We ran Hartree-Fock on a neutral V_Sn center in Cs2SnHgBr6 (space group Fm-3m, cubic) (40-atom simulation cell) (remark: doubtful) and found that its total magnetization of the cell is 2 μB. When a Pb_Ga center in MnGaGe (space group P4/nmm, tetragonal) (1 out of 8) is calculated with HISS (remark: doubtful), the total magnetization of the cell is 33.17 μB. When a neutral Al vacancy (site 4 of 6) in Al8As3Sb5 (space group Pm) (64-atom cell) is calculated with TASK (remark: doubtful: the moment doesn't fit the electron count, so bands are partly filled on this k-mesh), the total magnetization of the cell is 1.254 μB and the largest single-site spin moment (m_max) is 0.231 μB. We ran r2SCAN+rVV10 on Pb substituting for Al in Ca3Al2P4 (space group C2/c) (1 in 8) and found that its total magnetization of the cell is 1 μB and its largest single-site spin moment (m_max) is 0.123 μB. When H substituting for O (site 7 of 8) in SrZrP2O8 (space group P-1) (1 in 32) is calculated with r2SCAN+D3(BJ)-ATM, the total magnetization of the cell is 1 μB and the largest single-site spin moment (m_max) is 0.391 μB. We ran DFT-LDA on Cr substituting for Sb (3-fold site) in Sb4Te3 (space group R-3m) (1 in 16) and found that its total magnetization of the cell is 3.06 μB and its largest single-site spin moment (m_max) is 3.416 μB. We ran MS1 on an As_S center in CuBSSe (space group I2_12_12_1, orthorhombic) (1 out of 8) and found that its total magnetization of the cell is 1 μB and its largest single-site spin moment (m_max) is 0.179 μB. We ran GGA-PBEsol on Cu substituting for Si in Zn2SiO4-V (space group Imma) (1 in 4) (remark: doubtful: the moment doesn't fit the electron count, so bands are partly filled on this k-mesh) and found that its total magnetization of the cell is 2.8 μB and its largest single-site spin moment (m_max) is 0.826 μB. When a S_Cl center in Cs2TiF4Cl2 (space group C2/m, monoclinic) (1 out of 8) is calculated with GGA-PBEsol, the total magnetization of the cell is 1 μB and the largest single-site spin moment (m_max) is 0.656 μB. When a neutral P vacancy (site 2 of 2) in InAl5P2As4 (space group P3m1) (48-atom cell) is calculated with r2SCAN meta-GGA (remark: doubtful: the moment doesn't fit the electron count, so bands are partly filled on this k-mesh), the total magnetization of the cell is 0.778 μB and the largest single-site spin moment (m_max) is 0.052 μB. We ran AM05 on a neutral V_H center (next to 1 O) in K2H6CoP2O8 (space group C2/m, monoclinic) (38-atom simulation cell) and found that its total magnetization of the cell is 6.999 μB and its largest single-site spin moment (m_max) is 2.863 μB. When a neutral V_Be center in BeZnS2 (space group I-42d, tetragonal) (32-atom simulation cell) is calculated with GGA-PBEsol (remark: doubtful), the total magnetization of the cell is 0.272 μB and the largest single-site spin moment (m_max) is 0.025 μB. When W substituting for V in Mg3V2O8 (space group Cmce) (1 in 4) is calculated with r2SCAN meta-GGA, the total magnetization of the cell is 1 μB and the largest single-site spin moment (m_max) is 0.750 μB. We ran r2SCAN+rVV10 on a neutral C vacancy in RbCrC2O6 (space group R-3) (40-atom cell) and found that its total magnetization of the cell is 8 μB and its largest single-site spin moment (m_max) is 2.581 μB. We ran r2SCAN meta-GGA on Fe substituting for Sn in CaSnO3 (space group R-3) (1 in 8) and found that its total magnetization of the cell is 4 μB and its largest single-site spin moment (m_max) is 3.448 μB. We ran GGA-PBEsol on a neutral Cd_Cl center in CsScCdCl6 (space group P312, trigonal) (27-atom simulation cell) and found that its total magnetization of the cell is 1 μB and its largest single-site spin moment (m_max) is 0.171 μB. We ran DFT-LDA on an In_Ge center (site 3 of 3) in lead tetragermanate (PbGe4O9) (space group C2, monoclinic) (1 out of 8) (remark: doubtful) and found that its total magnetization of the cell is 0.457 μB and its largest single-site spin moment (m_max) is 0.089 μB. When an As_O center in SbFeO2F2 (space group C2/c, monoclinic) (1 out of 12) is calculated with r2SCAN+rVV10 (remark: doubtful: the moment doesn't fit the electron count, so bands are partly filled on this k-mesh), the total magnetization of the cell is 0.816 μB and the largest single-site spin moment (m_max) is 3.961 μB. When a neutral V_S center in Sc2MnS4 (space group Fd-3m, cubic) (28-atom simulation cell) is calculated with GGA-PBEsol (remark: not the ground state; doubtful: the moment doesn't fit the electron count, so bands are partly filled on this k-mesh), the total magnetization of the cell is 18.11 μB and the largest single-site spin moment (m_max) is 4.050 μB. When a Ni_Fe center in langasite-type Sr3Fe3Si2SbO14 (1 out of 6) is calculated with r2SCAN meta-GGA (remark: not the ground state), the total magnetization of the cell is 28 μB and the largest single-site spin moment (m_max) is 3.902 μB. When a Si_S center (4-fold site) in Bi2OS2 (space group Cmme, orthorhombic) (1 out of 12) is calculated with r2SCAN+D3(BJ) (remark: doubtful: the moment doesn't fit the electron count, so bands are partly filled on this k-mesh), the total magnetization of the cell is 1.375 μB and the largest single-site spin moment (m_max) is 0.510 μB. We ran BLYP on Ir substituting for Ru in Ba2LaRuO6 (space group P-1) (1 in 4) (remark: not the ground state; doubtful: the moment doesn't fit the electron count, so bands are partly filled on this k-mesh) and found that its total magnetization of the cell is 6.831 μB and its largest single-site spin moment (m_max) is 1.843 μB. When a Bi_Se center in germanium(IV) selenide (GeSe2) (space group I-42d, tetragonal) (1 out of 32) is calculated with TASK, the total magnetization of the cell is 1 μB and the largest single-site spin moment (m_max) is 0.351 μB. We ran B1WC on a Zr_Gd center in hexagonal gadolinium sesquioxide (1 out of 12) (remark: doubtful) and found that its total magnetization of the cell is 77 μB and its largest single-site spin moment (m_max) is 6.839 μB.